First-principles data

At the rev-vdW-DF2 level, the band of the antisymmetric Al-N stretch of NH bonded to three Al (one mode per cell) at the reacting site after the step N-H* + HfCl4 → N-HfCl3* + HCl on AlN(10-10), with one NH2 on each top Al and one H on each top N (0.9 nm² cell) (remark: the product may have lower forms) shows a mean internuclear distance r of the bonds taking part in the stretch of 1.885 Å.
At the RPBE level, diffusion of the interstitial Cl along the Σ7 (21-30) twin boundary in WC-type TaN (remark: not checked against measurements; the defect's lowest form includes an antisite, and might come apart; some host atoms leave their sites in the lowest form) shows an E_segr vs the same defect in bulk TaN (<0 = bound) of -7.89 eV.
According to r2SCAN meta-GGA, an H atom (neighbours Zn at 1.67 Å (which has 3 O), In at 2.04 Å (5 O); nearest O at 2.61 and 2.73 Å) at an O vacancy holding one H (charge -1; as H on metal; the missing O was bonded to 3 In and 1 Zn; nearest metals In at 2.2 Å, In at 2.2 Å, Zn at 2.3 Å, In at 2.3 Å and In at 3.1 Å) in amorphous oxide of In and Zn in the atomic ratio 1:2 (remark: such values missed their lab check, which had only other elements; a learned potential made the glass; it may ionize in a larger cell; metals trap two of the electrons, and in HSE06 such forms are almost never as stable as charge +1) has a ²H quadrupolar coupling constant (C_Q) of 0.060 MHz and an electric field gradient asymmetry parameter of 0.17.
According to harmonic transition-state theory on RPBE//rev-vdW-DF2, the reaction Ni(tmeda)Cl2* + Al(CH3)2* → Ni(tmeda)Cl* + Al(CH3)2Cl* on Ni(111) (tmeda: tetramethylethylenediamine) (remark: the path may rise further; only an estimate, as no saddle converged) has a log10 of the forward rate constant in s⁻¹ at 200 °C, per site at unit coverages of 12.7, a log10 of the forward rate constant in s⁻¹ at 300 °C, per site at unit coverages of 12.7 and a log10 of the forward rate constant in s⁻¹ at 400 °C, per site at unit coverages of 12.7.
At the r2SCAN on PBEsol geometries level, atomic site-swapping disorder in cubic AlRu [No. 221] (Bragg–Williams order parameter 0.00, with 1 for perfect order and 0 for complete disorder, initialized ferromagnetically) (remark: a cell changed shape, which a film might not allow; it may no longer have this structure; this functional tends to overestimate metals' moments; relaxed without spin) shows a mean absolute local magnetic moment of 0.01 μB and a largest absolute magnetic moment on any atom of 0.61 μB.
At the r2SCAN meta-GGA level, a Ga atom (neighbours O at 1.77, 1.78 and 1.78 Å; nearest metal Ga at 3.05 Å; 2.4 Å from the defect) at an O vacancy (charge +2; the missing O was bonded to 1 In, 1 Ga and 1 Zn; nearest metals In at 2.1 Å, Ga at 2.4 Å, Zn at 2.7 Å, Ga at 3.6 Å and Ga at 3.7 Å) in a-InGaZnO4 cooled at a rate of 3 × 10¹² K/s (remark: not checked against measurements; a learned potential made the glass; includes a lasting rearrangement of the glass; without the cell's charged background, about 0.2 eV higher per unit of positive charge; with the core hole its sign may differ) shows an initial-state gallium 1s core-electron binding energy minus its mean value in the film without defects of 1.63 eV and a change in the atom's initial-state Ga 1s binding energy on introducing the defect of 1.54 eV.
According to r2SCAN (VASP), calcium on a boron site at a coherent twin boundary (CTB) on (111) in cubic BAs [No. 216] (rotation-type twin, total supercell charge -1) has a net atomic charge of Ca from Bader analysis, site nearest the fault plane of 1.2 e, a closest calcium–arsenic contact at the position nearest the plane of the fault of 2.464 Å, a Ca off-site displacement (site nearest the fault plane) of 1.31 Å, a net atomic charge of Ca from Bader analysis, far from the fault of 1.2 e, a smallest calcium–arsenic separation well away from the fault of 2.483 Å and an off-site shift Δr(Ca) at a site remote from the fault of 1.07 Å.
According to LDA + Kubo-Greenwood on PBEsol geometries, amorphous Ru36Al54N10 (a-Ru36Al54N10) (quenched from the melt, no thermal motion) (remark: the same calculation in r2SCAN missed its lab check on glasses; the true value may be far higher, owing to localization; a learned potential made the glass) has a residual electrical resistivity of 316 micro-ohm cm.
At the ωB97M-V//ωB97X-D3(BJ) level, the homogeneous gas-phase protolytic reaction between WOFI3 and HI producing WOI4 and HF (remark: this method missed its lab check on activation energies) shows an activation enthalpy at 298 K relative to the separated reactants on the singlet surface of 56.2 kJ/mol.
According to binary-encounter-Bethe (BEB) theory on G0W0 levels//ωB97X-D3(BJ), gaseous BMe(NH3) (name: ammine(methyl)boron) (remark: this method missed its lab check) has a maximum of the total ionization cross section σ_ion(E) for electron collisions of 9.99 Å².
According to r2SCAN+rVV10, an S vacancy near the interface of h-BN on monolayer MoS2 (1.5 Å into the monolayer MoS2 from interface 1) (remark: one site in one model; the defect moves or rebonds away from this site; includes a wider rearrangement of the stack; a broken-symmetry spin state; the same calculation in HSE06 missed its lab check) has an ε(0/-1) − E_VBM (monolayer MoS2) of 1.35 eV.
According to LAK ΔSCF on r2SCAN geometries, an O atom (of a hydroxyl; neighbours In at 2.08 Å (which has 5 O), In at 2.32 Å (6 O), In at 2.39 Å (6 O); H at 1.013 Å; 1.01 Å from the defect) at interstitial H (charge +1; as a hydroxyl; nearest metals Zn at 2.5 Å, In at 2.6 Å, In at 2.6 Å, In at 2.7 Å and In at 3.1 Å) in amorphous In-Zn oxide (In:Zn = 1:1) (remark: a learned potential made the glass; includes a lasting rearrangement of the glass; without the cell's charged background, about 0.2 eV higher per unit of positive charge) has an O 1s XPS binding energy shift vs. the mean over O atoms in the defect-free film of 1.46 eV.
At the r2SCAN+rVV10 level, the band of the bend of OH bonded to Si (mixed with the rock of CH3 bonded to Si; 2 modes per cell) at the reacting site before the step O-H* + HfCl4 → O-HfCl3* + HCl on α-cristobalite SiO2(101) with 2.4 OSiMe3 and 2.4 OH per nm² (1.6 nm² cell) (remark: such values missed their lab check in r2SCAN+rVV10; one of several forms of this termination) shows a lowest harmonic frequency in the band of 862 cm⁻¹ and a harmonic wave number of the uppermost mode in the band of 867 cm⁻¹.
According to HSE06 hybrid DFT, Ir_{Ga} in hexagonal GaN (charge -1, spin 3/2, about C3v symmetry, nucleus: Ga with 4 N at 1.91 to 1.95 Å, 3.25 Å from the atom with the most spin, mean of 3 alike) has a ⁶⁹Ga quadrupole coupling constant of -10.6 MHz, an asymmetry parameter η of 0.17, a net spin within the atom's Voronoi cell of 0.009 electrons, a s-orbital spin population in the atom's PAW sphere of 0.001 electrons, a p-orbital spin population in the atom's PAW sphere of 0.001 electrons and a Nd↑ − Nd↓ in the atom's PAW sphere of 0.004 electrons.
According to rev-vdW-DF2, the loss of one H atom from adsorbed CHCCHCCHO to the Rh(100) surface, leaving CHCCHCCO* and H* (remark: not checked against measurements) has a reaction energy E_rxn, non-interacting separate adsorbates of 0.00 eV.
At the RPBE//rev-vdW-DF2 level, the surface reaction NH2* → NH* + H* over η2-CuAl(001) (Al/Cu termination, b < c < a setting) (remark: not checked against measurements) shows a reaction energy E_rxn, non-interacting separate adsorbates of 0.77 eV.
According to ωB97M-V/C-PCM//B3LYP-D4, the reaction CH3C(O)OOH + SiF3(Si(GeH3)2(SiH3)) → CH3COOH + SiF3(OSi(GeH3)2(SiH3)) in aqueous solution (1 M in pure H2O, no dissociation, no explicit solvent waters) (remark: checked against only a few measurements) has a ΔG_rxn at 25 °C of -505.2 kJ/mol.
At the r2SCAN with half a core hole level, an O atom (neighbours In at 2.07 Å (which has 6 O), In at 2.09 Å (6 O), In at 2.13 Å (6 O)) in amorphous In-Ga oxide (In:Ga = 2:1) (defect-free, quenched sample 7, 1 eV broadening, energy scale calibrated to ZnO's measured peak) (remark: not checked against measurements; a learned potential made the glass) shows an O K-edge XANES peak height (absolute cross section, peak 1 of 4) of 0.90 Mb, a σ_peak (O K-edge, 2nd of 4 peaks) of 0.83 Mb, a σ_peak (O K-edge XAS, peak 3 of 4) of 0.79 Mb and a maximum cross-section of the 4th of 4 peaks in the O K-edge absorption spectrum of 0.56 Mb.
At the HSE06 ΔSCF on r2SCAN geometries level, a nearest-neighbor F_{i}–C_{i} pair in 4H-SiC (4H polytype, charge -3, atom: F with 4 Si at 1.89 to 1.98 Å and 7 C at 2.30 to 2.43 Å, part of the defect) (remark: such values missed their lab check, which had only other elements) shows a F 1s core-level binding energy shift relative to substitutional F on the C site in charge state +1 of -3.40 eV.
At the LAK on r2SCAN geometries level, an O atom (bonded to 1 Ga and 2 Zn at 1.82 to 1.93 Å) in amorphous In-Ga-Zn oxide (In:Ga:Zn = 1:1:2) (defect-free, quenched sample 7) (remark: such values missed their lab check; a learned potential made the glass) shows a nuclear quadrupole coupling constant C_Q of ¹⁷O of 4.79 MHz.
According to rev-vdW-DF2, SiHCl3 adsorbed on Ru/Si-terminated CsCl-type RuSi(110) precovered with 6.2 CO per nm² (0.97 nm² of surface per periodic cell) (remark: this method missed its lab check on clean surfaces) has a binding energy to the surface (negative if bound) of -0.48 eV.
At the r2SCAN meta-GGA level, Sc_{Zn} in zincblende ZnS [No. 216] (total magnetization (μB): 0 for q = +1, 1 for q = 0) (remark: such barriers missed their lab check, and real ones can be far lower) shows a classical barrier to electron trapping by the defect in charge state +1, from configuration-coordinate curves of 0.03 eV and a ΔEb for e⁻ capture (Marcus), initial charge state +1 of 0.03 eV.
According to HSE06 ΔSCF on r2SCAN geometries, an In atom (neighbours O at 2.01, 2.02, 2.09 and 2.16 Å; nearest metal Zn at 2.98 Å; 2.45 Å from the defect) at an O vacancy (charge +2; the missing O was bonded to 2 In and 2 Zn; nearest metals In at 2.4 Å, In at 2.5 Å, Zn at 2.5 Å, Zn at 2.9 Å and Zn at 2.9 Å) in amorphous oxide of In and Zn in the atomic ratio 1:3 (remark: not checked against measurements; a learned potential made the glass; without the cell's charged background, about 0.2 eV higher per unit of positive charge) has an In 3d XPS binding energy shift vs. the mean over In atoms in the defect-free film of 0.17 eV.
According to r2SCAN on r2SCAN+rVV10 geometries, a surface Cu atom (bonded to H and 9 Cu; 0.1 Å above the adsorbate-free surface's top heavy atom; one of 3 alike) beside the adsorbed product of the step H2O → OH* + H* (H2O dissociates at a bond to H) on adsorbate-free Cu (111) facet (adsorbate coverage of 1.14 per nm²) (remark: the product may have lower forms) has a ground-state QTAIM charge of Cu of 0.07 e and a Bader charge on Cu in the core-hole state, including the charge of the hole of 0.56 e.